When ordered Ta0.5Nb0.5CoSi [No. 115] (+0.75% biaxial strain in the (001) plane) is calculated with WC, the theoretical band gap E_g is 0.95 eV.

We ran DFT-PBEsol on HfTiMo2N4 [P2/m] and found that its density ρ is 9.682 g/cm³, its mean nearest-neighbour (NN) spacing is 2.158 angstrom, its a-axis lattice constant is 4.963 angstrom, its b-axis length is 2.904 angstrom, its lattice parameter c is 5.644 angstrom and its angle between the a and c axes of the conventional cell is 90.05 deg.

We ran DFT-PBEsol on Ga4NP2Bi [No. 160] and found that its theoretical band gap E_g is 0.00 eV.

When Na2TeO4 [No. 121] is calculated with r2SCAN0+SOC, the theoretical smallest direct gap is 6.033 eV.

We ran DFT-HSE06 on MgGa2HfO6 [No. 146] (-2.4% uniaxial strain along [11-20]) and found that its theoretical band gap E_g is 5.45 eV.

We ran DD-RSH-CAM on Sr2IrH5 [No. 107] (+3.6% uniaxial strain along [001]) and found that its theoretical band gap E_g is 1.60 eV.

We ran GAM on Ca2SiTe4 [No. 121] and found that its theoretical smallest direct gap is 1.557 eV.

When CdTa3B8 [No. 191] is calculated with DFT-PBEsol, the lowest optical-branch frequency at the BZ center (negative for an imaginary mode) is -66.79 cm-1.

When PdAlSb [F-43m] is calculated with DFT-PBEsol, the cell volume per atom is 19.7 A^3/atom.

When Ne [Pm-3n] is calculated with vdW-DF2, the theoretical smallest direct gap is 11.41 eV. Measurements on Ne (solid, Fm-3m) find a band gap of 21.69 eV (0 K).

When MgIn2S2Te2 [C2] is calculated with DFT-PBEsol (remark: doubtful), the static dielectric constant is 10.9.

We ran WC on SrZrO3 [No. 167] and found that its ΔH_f is -3.48 eV per atom. As measured, SrZrO3 (Pnma) has a formation enthalpy of -1767.3 kJ/mol (298 K).

When Ba3Cu2AgO6 [No. 12] is calculated with MACE-MPA-0 (machine-learned potential), the Voigt–Reuss–Hill shear modulus is 46.51 GPa, the E_VRH is 118.4 GPa, the highest Gamma-point phonon wavenumber of the calculated cell is 423.9 cm-1, the ΔE_mix vs. P4/mmm BaCuO2 and P4/mmm BaAgO2 is -12.78 meV per atom, the Poisson's ratio (Voigt–Reuss–Hill average) is 0.273 and the polycrystalline P-wave velocity is 4.862 km/s.

We ran MACE-MPA-0 (machine-learned potential) on Zr8Fe3Ni [No. 89] and found that its cell volume per atom is 18.6 A^3/atom.

We ran MS-B86bl on In2Ga2PSb3 [P3m1] (remark: doubtful: it includes the strain energy of another functional's geometry) and found that its ΔH_f is -0.06 eV per atom.

We ran DFT-r2SCAN on BaSrPI [No. 160] and found that its highest Gamma-point phonon wavenumber of the calculated cell is 227.5 cm-1.

We ran r2SCAN-L on ordered ScP0.25As0.75 [No. 65] and found that its theoretical band gap E_g is 0.00 eV.

We ran r2SCAN+rVV10 on ordered VS1.5Te0.5 [No. 156] and found that its lowest optical-branch frequency at the BZ center (negative for an imaginary mode) is 25.94 cm-1.

When BeNaAgSiSe4 [No. 82] (-0.8% uniaxial strain along [110]) is calculated with DFT-r2SCAN, the cell volume per atom is 22.9 A^3/atom.

We ran rVV10 on alpha-SnSe [Pnma] (+1.6% uniaxial strain along [100]) and found that its E(ε) − E(0) is 0.971 meV per atom and its longitudinal stress in uniaxial tension (+) or compression (−) is 0.666 GPa.

When HfMnAu4 [C2/m] (+3% shear strain between [010] and [100]) is calculated with DFT-r2SCAN, the net magnetic moment μ is 0.74 μ_B/atom.

When PtAgC4N4 [Cmcm] is calculated with r2SCAN+D3(BJ), the theoretical band gap E_g is 0.00 eV.

When HfW2N3 [No. 155] is calculated with PET-MAD-S 1.6 (machine-learned potential) (remark: without LO-TO splitting), the maximum zone-center phonon frequency (no LO-TO splitting) is 601 cm-1.

We ran BEEF-vdW on Mo4TeSSe6 [Cm] and found that its ΔE_mix vs. C2/m Mo2SSe3 and C2/m Mo2TeSe3 is 3.482 meV per atom.